{"compound": "3C-SiC", "space_group": "F4̄3m", "system": "silicon self-interstitial (Siᵢ), 3C polytype, charge +3, Td symmetry", "method": "RPBE at r2SCAN's lattice", "⟨d(Si–C)⟩ over 4 C neighbors of the defect Si [angstrom]": 1.836}
{"compound": "gas-phase formation of SnH₄ and AlH₂Cl from SnH₃Cl and AlH₃ via ligand exchange", "method": "ωB97M-V//ωB97X-D3(BJ)", "Eckart tunneling coefficient of the highest-lying transition state at 100 °C": 1, "Eckart tunneling coefficient of the highest-lying transition state at 200 °C": 1, "Eckart tunneling coefficient of the highest-lying transition state at 300 °C": 1, "Eckart tunneling coefficient of the highest-lying transition state at 400 °C": 1}
{"compound": "SiO₂/Si₀.₇₅Ge₀.₂₅(110) strained to Si", "system": "O atom (bonded to 2 Si at 1.61 Å with an angle of 146°; 3.5 Å from the defect's centre; 5.0 Å into the amorphous SiO2 from the interface) at an O vacancy (charge 0; 3.4 Å into the amorphous SiO2 from the interface) in a stack", "method": "r2SCAN ΔSCF on HSE06 geometries", "remark": "atoms' shifts narrowly missed their lab check; one small model of the interface", "O 1s core-electron binding energy shift (ΔCEBE), zeroed at the interior average of the amorphous SiO₂ film without the defect [eV]": -0.18}
{"compound": "gaseous Sb(SMe)3", "system": "name: tris(methanethiolato)antimony", "method": "binary-encounter-Bethe (BEB) theory on Hartree-Fock orbitals with an ωB97M-V threshold", "remark": "not checked against measurements", "Maxwellian-averaged ionization rate coefficient at an electron temperature of 2 eV [m³/s]": 1.1e-15, "Maxwellian-averaged ionization rate coefficient at an electron temperature of 3 eV [m³/s]": 7.6e-15, "Maxwellian-averaged ionization rate coefficient at an electron temperature of 5 eV [m³/s]": 4.3e-14, "Maxwellian-averaged ionization rate coefficient at an electron temperature of 10 eV [m³/s]": 1.9e-13}
{"compound": "amorphous phase of In-Ga-Zn-O with 3:1:2 cation stoichiometry", "system": "O atom (bonded to 2 In and 1 Ga; 2.51 Å from the defect) at an O vacancy holding two H (charge 0; as two H on metals; the missing O was bonded to 4 In; nearest metals In at 2.1 Å, In at 2.2 Å, In at 2.5 Å, In at 2.5 Å and Ga at 3.6 Å)", "method": "r²SCAN", "remark": "not checked against measurements; a learned potential made the glass; with the core hole its sign may differ", "initial-state O 1s binding energy relative to the average for oxygen in the defect-free film [eV]": -0.41, "initial-state O 1s core-level binding energy shift relative to the same atom in the defect-free structure [eV]": -0.38}
{"compound": "near-interface N_O plus H in an a-Al₂O₃/a-In₃GaZn₂O₈ stack", "system": "6.9 Å into the amorphous In3GaZn2O8 from interface 1", "method": "HSE", "remark": "one site in one model", "M_tot (spin) for charge state 0 [Bohr magnetons]": 0.00}
{"compound": "a bilayer of ZrSSe (S-Zr-Se from the bottom) on ZrSSe (Se-Zr-S from the bottom) in AcB CbA stacking", "system": "sites lettered from the bottom, anions in capitals", "method": "DFT-LDA", "remark": "not checked against measurements", "calculated VBM–CBM gap [eV]": 0.2}
{"compound": "amorphous Ga-Zn oxide (Ga:Zn = 1:5)", "system": "O atom (bonded to 4 Zn; 2.93 Å from the defect) at an O vacancy (charge 0; the missing O was bonded to 4 Zn; nearest metals Zn at 1.3 Å, Zn at 1.7 Å, Zn at 1.8 Å, Zn at 2.9 Å and Zn at 3.5 Å)", "method": "r²SCAN", "remark": "such values missed their lab check; a learned potential made the glass", "oxygen-17 quadrupolar coupling C_Q [MHz]": 1.11, "quadrupolar asymmetry parameter ηQ": 0.18}
{"compound": "adsorbate-free β-Si₃N₄(0001)", "system": "O atom (bonded to C and Si, and to Si of the surface; O-C 1.49 Å, O-Si 1.85 Å, O-surface Si 1.75 Å) of intact adsorbed Si(OEt)4, coverage 0.67 per nm²", "method": "r2SCAN on r2SCAN+rVV10 geometries", "remark": "the surface is metastable, as it has a lower form; partly dissociated, with a bond stretched by over 18%", "ground-state Bader charge of O [e]": -1.44, "Bader charge of O with the core hole (hole charge included) [e]": -0.86, "gain in QTAIM electron population of the adsorbate due to the core hole (exaggerates the charge transfer)": 0.19}
{"compound": "a 5-atom Fe cluster on α-cristobalite SiO2(101) with 4.9 single silanols per nm²", "system": "lowest form found, unreacted with the surface", "method": "rev-vdW-DF2", "remark": "the same calculation in r2SCAN+rVV10 missed its lab check; may include a change of the surface itself; rests on an intact structure that is metastable against reacting with the surface; a cluster changed between flat and heaped in this method; the flat form may be barely stable, or a saddle; the flat form isn't level", "energy gain per atom on clustering of isolated adatoms (positive if clustering is favourable) [eV]": 2.01, "adatom detachment energy (one atom, final state an isolated adatom) [eV]": 2.80, "E_form per atom (vs. bulk metal) [eV]": 2.37, "per-atom atomisation energy of the adsorbed cluster into gas-phase atoms, leaving the clean slab [eV]": 2.67, "fragmentation energy into adsorbed clusters of 3 and 2 atoms [eV]": 3.57}
{"compound": "monoclinic ZrO₂", "system": "indium-for-zirconium substitution (In_Zr), charge 0, spin 1/2, about C1 symmetry, nucleus: O with 3 Zr at 2.18 to 2.30 Å and 1 In at 2.20 Å, 2.63 Å from the atom with the most spin", "method": "r2SCAN on HSE06 geometries", "remark": "a lower, rearranged state exists; in a test radical the isotropic part was over 25% off the all-electron value", "Fermi contact hyperfine coupling a_iso of ¹⁷O [MHz]": -1.95, "¹⁷O dipolar hyperfine coupling T (A∥ = a_iso + 2T) [MHz]": -4.44}
{"compound": "Ti5Si3", "space_group": "P63/mcm", "system": "Ge migration by the vacancy mechanism, starting from Ge on Ti's site and a vacancy of Ti, whose lowest pair has Ge moved to Si's site, rich limits set by the pure elements or spontaneous vacancies, ignoring other compounds", "method": "RPBE on r2SCAN geometries", "remark": "the same calculation in r2SCAN missed its lab check; an upper bound; diffusion in real samples may be far faster", "Ea for diffusion, equilibrium cv, Ti-rich [eV]": 4.65, "Ea for diffusion, equilibrium cv, Si-rich [eV]": 3.45}
{"compound": "inverse spinel Zn₂SnO₄", "space_group": "P4₁22", "system": "fluorine interstitial defect (Fᵢ)", "method": "DD-RSH-CAM", "remark": "the guest may have taken a host atom's site", "dNN(F–Sn) at q = +3 [angstrom]": 2.08, "dNN(F–Sn) at q = +2 [angstrom]": 2.10, "dNN(F–Zn) at q = +1 [angstrom]": 2.12}
{"compound": "MoF₆(ads) → MoF₅(ads) + F(ads) on Mo(110) at a B precoverage of 23.2 nm⁻²", "system": "1.12 nm² cell", "method": "RPBE//rev-vdW-DF2", "remark": "this method puts whole depositions too far uphill; a ligand has nearly left the adsorbed molecule", "surface reaction energy ΔE, each adsorbate in its own cell [eV]": -1.12}
{"compound": "amorphous oxide of Ga and Zn in the atomic ratio 2:1", "system": "O atom (bonded to 2 Ga and 1 Zn; 2.20 Å from the defect) at an O vacancy (charge +2; the missing O was bonded to 2 Ga and 1 Zn; nearest metals Ga at 1.9 Å, Ga at 2.1 Å, Zn at 2.5 Å, Ga at 3.4 Å and Ga at 3.5 Å)", "method": "LAK on r2SCAN geometries", "remark": "such values missed their lab check; a learned potential made the glass", "oxygen-17 quadrupolar coupling C_Q [MHz]": 5.26}
{"compound": "a shorted capacitor of polar (Pca21) HfO2 (001) between Mo(110) electrodes", "system": "8 cation planes thick, bcc Mo strained to fit the film, abrupt single-domain model, polarization counted from cubic fluorite, with 1 O removed for each outermost cation at its top interface", "method": "TASK on r2SCAN+rVV10 geometries", "remark": "not checked against measurements; such voltages were far off in lab checks, mostly with the wrong sign", "built-in voltage Vbi (top minus bottom electron barrier, D = 0) [V]": -1.09}
{"compound": "reaction RuCp2* → Ru(Cp)* + (Cp)* on Ru(10-15) precovered with 8.9 O per nm²", "system": "1.69 nm² cell", "method": "harmonic transition-state theory on r2SCAN+rVV10//rev-vdW-DF2", "remark": "the same calculation in rev-vdW-DF2 missed its lab check on clean surfaces' barriers; the layer has a lower arrangement that the search missed; the layer rearranges into a higher form than its reference, and a lower one may exist; the search may have missed a lower arrangement of the layer; may be too fast, as any rise to the separated fragments isn't counted", "log10(reaction probability per collision from the gas) at 300 °C, site blocking by the layer ignored": 0.0}
{"compound": "amorphous In-Zn oxide (In:Zn = 1:3)", "system": "O atom (bonded to 1 In and 3 Zn at 1.97 to 2.22 Å), defect-free, quenched sample 5", "method": "HSE06 on r2SCAN geometries", "remark": "such values missed their lab check; a learned potential made the glass", "oxygen-17 quadrupolar coupling C_Q [MHz]": -2.12}
{"compound": "adsorbate-free β-Ga₂O₃(010)", "system": "surface Ga atom (bonded to 3 O, and to Cl of the adsorbate; 0.1 Å below the adsorbate-free surface's top heavy atom; one of 2 alike) beside the adsorbed product of the step TiCl4 → TiCl3* + Cl*, coverage 0.73 per nm²", "method": "r2SCAN ΔSCF on r2SCAN+rVV10 geometries", "remark": "its lab check passed, but had no case like this; the surface is metastable, as it has a lower form; the product may have lower forms", "Ga 2p3/2 relative binding energy (substrate line set to zero) [eV]": 0.64, "Ga 2p3/2 BE shift from the substrate line (initial-state part only) [eV]": 0.75, "final-state contribution to the Ga 2p3/2 core-level shift relative to the substrate peak [eV]": -0.11}
{"compound": "an N vacancy near the interface of Si2N2O on Si(001)", "system": "0.2 Å into the Si from interface 1, at a site bonded to 3 Si, Fermi level at the VBM of Si, against N2 molecules", "method": "r²SCAN", "remark": "one site in one model; not checked against measurements", "formation energy (q = 0) [eV]": 3.93, "formation energy (q = -1) [eV]": 4.46}
{"compound": "amorphous oxide of In and Zn in the atomic ratio 1:5", "system": "Zn atom (bonded to 4 O; 3.78 Å from the defect) at interstitial H (charge -1; as H on metal; nearest metals Zn at 1.7 Å, Zn at 1.8 Å, Zn at 2.2 Å, Zn at 2.7 Å and Zn at 2.7 Å)", "method": "r²SCAN", "remark": "not checked against measurements; a learned potential made the glass; usually not the lowest form at this charge; without the cell's charged background, about 0.2 eV higher per unit of positive charge; with the core hole its sign may differ", "initial-state Zn 1s binding energy relative to the average for zinc in the defect-free film [eV]": -0.33, "initial-state Zn 1s core-level binding energy shift relative to the same atom in the defect-free structure [eV]": -0.16}
{"compound": "HfZrO₄", "space_group": "Pc", "system": "strontium–tantalum complex (Sr_Hf–Ta_Hf), polar orthorhombic phase, Hf and Zr in alternate (001) planes, charge -1, atom: O with 1 Ta at 1.86 Å, 1 Zr at 2.19 Å and 1 Sr at 2.44 Å, 1.9 Å from the defect", "method": "r2SCAN ΔSCF", "remark": "such values missed their lab check", "O 1s XPS chemical shift vs. the equivalent site in the defect-free crystal [eV]": 0.12, "ΔEB(O 1s) relative to the perfect-crystal O site average [eV]": -0.10, "O 1s BE shift due to initial-state effects, relative to the same lattice site in the pristine bulk [eV]": 0.25, "screening contribution to the O 1s binding-energy shift with respect to the corresponding site in the pristine crystal [eV]": -0.13}
{"compound": "α-Al₂O₃", "space_group": "R3̄c", "system": "gallium–germanium complex (Ga_Al–Ge_Al), charge +1", "method": "r²SCAN", "remark": "such values missed their lab check, which had only other elements", "Al 2p binding-energy shift from the defect-free crystal in the initial-state approximation (average of 5 atoms 2.9 Å from the defect center) [eV]": 0.43}
{"compound": "GaP", "system": "oxygen–silicon complex (O_P–Si_Ga), charge +1, spin 1/2, about Cs symmetry, nucleus: P with 4 Ga at 2.33 to 2.38 Å, 2.33 Å from the atom with the most spin, mean of 2 alike", "method": "PBEsol on HSE06 geometries", "remark": "this charge is never the stable one", "atomic spin population (Voronoi partitioning) [electrons]": 0.033}
{"compound": "SiBr₂I₂/MoSi₂(110) (tetragonal phase, Mo/Si-terminated)", "method": "rev-vdW-DF2", "ΔE_ZPE upon adsorption [eV]": -0.01, "net atoms-in-molecules (AIM) charge of the adsorbate [e]": -0.69, "ΔWF on adsorption, 1.25 nm² per adsorbate [eV]": 0.58, "harmonic ν_max of the adsorbate [1/cm]": 372}
{"compound": "GaN", "system": "calcium–manganese complex (Ca_Ga–Mn_Ga), charge -1, spin 2, about Cs symmetry, nucleus: Ga with 4 N at 1.94 to 1.95 Å, 3.12 Å from the atom with the most spin, mean of 2 alike", "method": "PBEsol on HSE06 geometries", "atomic spin population (Voronoi partitioning) [electrons]": 0.006}
{"compound": "amorphous In-Ga-Zn oxide (In:Ga:Zn = 3:2:1)", "system": "Ga atom (bonded to 4 O; 3.20 Å from the defect) at interstitial H (charge -1; as a hydroxyl; nearest metals Zn at 2.4 Å, Ga at 2.4 Å, Ga at 2.5 Å, Ga at 2.7 Å and In at 2.9 Å)", "method": "LAK on r2SCAN geometries", "remark": "such values missed their lab check; a learned potential made the glass; metals trap two of the electrons, and in HSE06 such forms are almost never as stable as charge +1; includes a lasting rearrangement of the glass", "gallium-71 quadrupolar coupling C_Q [MHz]": 11.1}
{"compound": "otherwise clean c(4×4)α-reconstructed GaAs(001)", "system": "reaction C2H5* + H* → C2H6(g) (recombinative desorption) at the two atoms of one dimer (Ga-C2H5 and As-H), the dimer is the middle one of its block, 1.28 nm² cell", "method": "r2SCAN+rVV10", "remark": "the surface rearranged as it relaxed", "transition-state interatomic distance of the C–H bond made in the reaction [angstrom]": 1.56, "TS bond length of the Ga–C bond that is cleaved [angstrom]": 2.16, "TS bond length of the As–H bond that is cleaved [angstrom]": 1.89, "lower bound on the imaginary frequency of the transition state [1/cm]": 1209}
{"compound": "MgZn₃Se₄", "space_group": "P4̄3m", "system": "rhodium-for-zinc substitution (Rh_Zn), an ordered alloy", "method": "DD-RSH-CAM", "remark": "less sure for a partly filled d or f shell", "E(0/+1) - E_VBM [eV]": 0.38, "E_CBM - E(0/+1) [eV]": 3.00, "E(-1/0) - E_VBM [eV]": 2.49, "E_CBM - E(-1/0) [eV]": 0.88}
{"compound": "interstitial N at the coincidence interface of Si-terminated NiSi2(111) with N-terminated TiN(111)", "system": "one solute atom per 0.88 nm², matched at 7:12 surface cells, rotated by 10.9°, TiN strained by -2.8% and -2.8%", "method": "GGA-PBEsol", "remark": "the same calculation in r2SCAN missed its lab check; an idealized interface, with no sites tried inside the TiN; the fracture surfaces are metastable; the conductor would break within itself first", "change in ideal work of separation per segregant atom, Rice-Wang thermodynamic model, segregant on the NiSi₂ fracture surface (negative if embrittling) [eV]": -0.39}
{"compound": "amorphous phase of In-Ga-Zn-O with 5:1:6 cation stoichiometry", "system": "Zn atom (bonded to 3 O and 1 H; to 4 O without the defect; 1.74 Å from the defect) at an O vacancy holding two H (charge +2; as one H on metal and a hydroxyl; the missing O was bonded to 4 Zn; nearest metals Zn at 1.9 Å, Zn at 1.9 Å, Zn at 2.0 Å, Zn at 2.0 Å and Ga at 3.6 Å)", "method": "LAK on r2SCAN geometries", "remark": "such values missed their lab check; a learned potential made the glass", "⁶⁷Zn C_Q [MHz]": -20.9}
{"compound": "an O vacancy with added H near the interface of Al2O3 on As-terminated In0.5Ga0.5As(001)", "system": "1.0 Å into the amorphous Al2O3 from interface 1, the upper As-terminated (001) face of In0.5Ga0.5As against Al2O3", "method": "r²SCAN", "remark": "one site in one model; shallow levels aren't counted", "stable charge state q for EF anywhere in the In₀.₅Ga₀.₅As band gap [e]": 1}